First-principles data

Calculations on MgZrO3 (I4/mcm, no. 140) with r²SCAN yield a formation energy of -3.05 eV/atom. Calculations on Te substituting for Se (site 3 of 6) in HfPt4S4Se6 (Cm) (1 in 12) with r²SCAN+D3(BJ) yield a lattice constant a of 31.07 Å, a lattice constant b of 3.660 Å, a lattice constant c of 5.742 Å, a mean distance from the doped site to its 3 nearest neighbours of 2.628 Å and a change in volume per atom of 0.978 %. With GGA-PBEsol, we obtain for a (10-10)-oriented AuInBi surface (P63mc, no. 186) (film thickness 7.8 Å) (remark: doubtful) a work function of 4.08 eV. Calculations on SnGe5S3Te3 (P1, no. 1) with HISS yield a theoretical widest gap near the Fermi level of 0.842 eV and a theoretical gap between filled and empty levels of 0.842 eV. With DFT-LDA, we obtain for the neutral Na vacancy (VNa) in anti-ReO3-type Na3N (32 atoms per supercell) a density of states within about 0.4 eV of the Fermi level of 0.729 states/eV per atom. Calculations on TiRh8 (I4/mmm, no. 139) with PET-OMAD-S (machine-learned potential) yield a formation energy of -0.25 eV/atom. Calculations on a (11-20)-oriented HfPo surface (P63/mmc, no. 194) (film thickness 3.7 Å) with WC yield a density of states within about 0.4 eV of the Fermi level of 1.472 states/eV per atom. Calculations on Ti4CoSn (P4/mcc, no. 124) with r²SCAN+rVV10 yield a density of states within about 0.4 eV of the Fermi level of 1.188 states/eV per atom. With r²SCAN, we obtain for a Mn dopant on a W site (MnW) (6-fold site) in HfW2 (P63/mmc, no. 194) (1-in-24 replacement) a lattice constant a of 5.381 Å, a lattice constant c of 8.625 Å, a mean distance from the doped site to its 6 nearest neighbours of 2.614 Å and a change in volume per atom of -0.981 %. Calculations on Ti3MoAl2 (P-3m1, no. 164) with GGA-PBEsol yield a formation energy of -0.38 eV/atom. With r²SCAN+SOC, we obtain for Ta2TiC3 (Pmmm, no. 47) a density of states within about 0.4 eV of the Fermi level of 0.302 states/eV per atom. Calculations on a Co dopant on a Cu site (CoCu) in Hf2CuGa (Fm-3m, no. 225) (Co doping level: 25%) with r²SCAN (remark: doubtful: the run may have ended in a false, metastable or unconverged electronic or spin state) yield a density of states within about 0.4 eV of the Fermi level of 0.566 states/eV per atom. With DFT-LDA, we obtain for a Te dopant on a Se site (TeSe) (next to 6 La) in La4YSe5 (I4/mmm, no. 139) (1-in-25 replacement) (remark: doubtful: it includes the strain energy of another functional's geometry) a substitution energy of 1.12 eV. Calculations on a (0 1 0)-oriented LaY5As6 surface (C2/m, no. 12) (film thickness 12.3 Å) with HSE yield a work function of 3.94 eV. With MS-B86bl, we obtain for a (1 0 0)-oriented SrS3 surface (Aea2, no. 41) (film thickness 6.7 Å) an electron affinity of 3.03 eV. Calculations on LaAg4In8 (C2/m) with GGA-PBEsol yield a density of states within about 0.4 eV of the Fermi level of 0.372 states/eV per atom, a shear modulus (Hill average) of 20.55 GPa, a Young's modulus (Hill average) of 56.08 GPa and a Poisson's ratio (Hill average) of 0.365.